optB88-vdW//rev-vdW-DF2 run on the reaction 2 Ni(iPr-dad)2(g) + 2 SiHCl3(g) → Ni2Si(s) + 2 iPr-dad(g) + SiCl4(g) + 2 CH3CHCH2(g) + 2 CH2CCH2(g) + 4 HCN(g) + 4 H2(g) + 2 HCl(g), iPr-dad: 1,4-diisopropyl-1,4-diazabutadiene (remark: this method missed its lab check, putting depositions too far uphill) finished: electronic energy change of the reaction, ΔE = 12.98 eV, reaction free energy at 200 °C with each gas at 1 bar = 1.32 eV, reaction free energy at 300 °C with each gas at 1 bar = -0.76 eV, reaction free energy at 400 °C with each gas at 1 bar = -2.84 eV
r2SCAN+rVV10//rev-vdW-DF2 run on reaction IrCp(CO)2(g) + 1/2 H2(g) → Ir(s) + CpH(g) + 2 CO(g) (remark: this method missed its lab check, putting depositions too far uphill) finished: electronic energy change of the reaction, ΔE = 1.28 eV, reaction free energy at 200 °C with each gas at 1 bar = 0.16 eV, reaction free energy at 300 °C with each gas at 1 bar = -0.07 eV, reaction free energy at 400 °C with each gas at 1 bar = -0.29 eV
optB88-vdW//rev-vdW-DF2 run on reaction NiCp2(g) + SiH3CH3(g) → NiSi(s) + 11/5 CpH(g) + 7/5 H2(g) (remark: this method missed its lab check, putting depositions too far uphill) finished: electronic energy change of the reaction, ΔE = -1.00 eV, reaction free energy at 200 °C with each gas at 1 bar = -1.93 eV, reaction free energy at 300 °C with each gas at 1 bar = -2.11 eV, reaction free energy at 400 °C with each gas at 1 bar = -2.29 eV
rev-vdW-DF2 run on reaction Ru(CH3)Cp(CO)2(g) + (CH3)3CNH2(g) → Ru(s) + 9/2 C2H4(g) + HCN(g) + 2 CO(g) (remark: this method missed its lab check, putting depositions too far uphill) finished: electronic energy change of the reaction, ΔE = 6.17 eV, reaction free energy at 200 °C with each gas at 1 bar = 1.56 eV, reaction free energy at 300 °C with each gas at 1 bar = 0.70 eV, reaction free energy at 400 °C with each gas at 1 bar = -0.15 eV
r2SCAN+rVV10//rev-vdW-DF2 run on reaction Mo(PhEt)2(g) + 11 CH3OH(g) → Mo(s) + 11 CO(g) + 16 CH4(g), PhEt: ethylbenzene (remark: this method missed its lab check, putting depositions too far uphill) finished: electronic energy change of the reaction, ΔE = 1.23 eV, reaction free energy at 200 °C with each gas at 1 bar = -10.51 eV, reaction free energy at 300 °C with each gas at 1 bar = -12.61 eV, reaction free energy at 400 °C with each gas at 1 bar = -14.68 eV
rev-vdW-DF2 run on the reaction Ru(EtCp)2(g) + 1/2 [Al(N(CH3)2)3]2(g) → RuAl(s) + 47/20 cyclo[C(CHCH3)CHCHCHCH](g) + 11/20 CH3NCH2(g) + 49/20 HCN(g) + 6 H2(g) (remark: this method missed its lab check, putting depositions too far uphill) finished: electronic energy change of the reaction, ΔE = 9.62 eV, reaction free energy at 200 °C with each gas at 1 bar = 1.07 eV, reaction free energy at 300 °C with each gas at 1 bar = -0.38 eV, reaction free energy at 400 °C with each gas at 1 bar = -1.84 eV
rev-vdW-DF2 run on reaction Co(Me-amd)2(g) + 2 SiH4(g) → CoSi2(s) + 2 CH3NC(CH3)NCH2(g) + 5 H2(g), Me-amd: N,N'-dimethylacetamidinate (remark: this method missed its lab check, putting depositions too far uphill) finished: electronic energy change of the reaction, ΔE = -0.16 eV, reaction free energy at 200 °C with each gas at 1 bar = -2.73 eV, reaction free energy at 300 °C with each gas at 1 bar = -3.18 eV, reaction free energy at 400 °C with each gas at 1 bar = -3.64 eV
r2SCAN+rVV10//rev-vdW-DF2 run on reaction Ta(N(CH3)2)5(g) + 3 AlH3(N(CH3)3)(g) → Al3Ta(s) + 3 N(CH3)3(g) + 5 CH3NCH2(g) + 7 H2(g) (remark: this method missed its lab check, putting depositions too far uphill) finished: electronic energy change of the reaction, ΔE = 6.44 eV, reaction free energy at 200 °C with each gas at 1 bar = -1.83 eV, reaction free energy at 300 °C with each gas at 1 bar = -3.33 eV, reaction free energy at 400 °C with each gas at 1 bar = -4.85 eV
optB88-vdW//rev-vdW-DF2 run on reaction Ni(iPr-dad)2(g) + 4 SiH3Cl(g) → NiSi2(s) + iPr-dad(g) + CH3CHCH2(g) + CH2CCH2(g) + 2 SiCl2(g) + 2 HCN(g) + 8 H2(g), iPr-dad: 1,4-diisopropyl-1,4-diazabutadiene (remark: this method missed its lab check, putting depositions too far uphill) finished: electronic energy change of the reaction, ΔE = 7.94 eV, reaction free energy at 200 °C with each gas at 1 bar = -0.05 eV, reaction free energy at 300 °C with each gas at 1 bar = -1.48 eV, reaction free energy at 400 °C with each gas at 1 bar = -2.92 eV
rev-vdW-DF2 run on reaction Sc(acac)3(g) + 3 [AlI3]2(g) + 6 H2(g) → Al3Sc(s) + 3 Al(acac)I2(g) + 12 HI(g), acac: acetylacetonate (remark: this method missed its lab check, putting depositions too far uphill) finished: electronic energy change of the reaction, ΔE = 11.56 eV, reaction free energy at 200 °C with each gas at 1 bar = 7.58 eV, reaction free energy at 300 °C with each gas at 1 bar = 6.84 eV, reaction free energy at 400 °C with each gas at 1 bar = 6.12 eV
r2SCAN+rVV10//rev-vdW-DF2 run on the reaction W(CH3)6(g) + 2 SiH2I2(g) → WSi2(s) + 6 CH3(g) + 4 HI(g) (remark: this method missed its lab check, putting depositions too far uphill) finished: electronic energy change of the reaction, ΔE = 8.03 eV, reaction free energy at 200 °C with each gas at 1 bar = 2.52 eV, reaction free energy at 300 °C with each gas at 1 bar = 1.53 eV, reaction free energy at 400 °C with each gas at 1 bar = 0.55 eV
RPBE//rev-vdW-DF2 run on the reaction 5 Al(C2H5)3(g) + TaBr5(g) → Ta(s) + 5 Al(C2H5)2Br(g) + 5/2 C2H4(g) + 5/2 C2H6(g) (remark: this method missed its lab check, putting depositions too far uphill) finished: electronic energy change of the reaction, ΔE = -2.30 eV, reaction free energy at 200 °C with each gas at 1 bar = -4.93 eV, reaction free energy at 300 °C with each gas at 1 bar = -5.46 eV, reaction free energy at 400 °C with each gas at 1 bar = -5.97 eV
rev-vdW-DF2 run on reaction 1/2 [Cu(iPr-amd)]2(g) + 3 Al(CH3)3(g) + 7/2 H2(g) → CuAl2(s) + Al(iPr-amd)(CH3)2(g) + 7 CH4(g), iPr-amd: N,N'-diisopropylacetamidinate (remark: this method missed its lab check, putting depositions too far uphill) finished: electronic energy change of the reaction, ΔE = -7.23 eV, reaction free energy at 200 °C with each gas at 1 bar = -6.58 eV, reaction free energy at 300 °C with each gas at 1 bar = -6.57 eV, reaction free energy at 400 °C with each gas at 1 bar = -6.54 eV
rev-vdW-DF2 run on MoSi₂ deposition via MoO₂Cl₂(g) + 4 SiHCl₃(g) + 3 H₂(g) → MoSi₂(s) + 2 SiCl₃OH(g) + 8 HCl(g) (remark: this method missed its lab check, putting depositions too far uphill) finished: electronic energy change of the reaction, ΔE = 1.81 eV, reaction free energy at 200 °C with each gas at 1 bar = 0.68 eV, reaction free energy at 300 °C with each gas at 1 bar = 0.41 eV, reaction free energy at 400 °C with each gas at 1 bar = 0.14 eV
rev-vdW-DF2 run on the reaction Pt(acac)2(g) + 2 SiH3Cl(g) → PtSi(s) + 2 CH3C(O)CHCCH2(g) + SiCl2(g) + 2 H2(g) + 2 H2O(g), acac: acetylacetonate (remark: this method missed its lab check, putting depositions too far uphill) finished: electronic energy change of the reaction, ΔE = 2.10 eV, reaction free energy at 200 °C with each gas at 1 bar = -1.23 eV, reaction free energy at 300 °C with each gas at 1 bar = -1.87 eV, reaction free energy at 400 °C with each gas at 1 bar = -2.51 eV
r2SCAN+rVV10//rev-vdW-DF2 run on reaction 2 Ni(CH2CHCH2)2(g) + 3 Al(CH3)3(g) → Ni2Al3(s) + 21/2 C2H2(g) + 13 H2(g) (remark: this method missed its lab check, putting depositions too far uphill) finished: electronic energy change of the reaction, ΔE = 25.73 eV, reaction free energy at 200 °C with each gas at 1 bar = 11.83 eV, reaction free energy at 300 °C with each gas at 1 bar = 9.53 eV, reaction free energy at 400 °C with each gas at 1 bar = 7.20 eV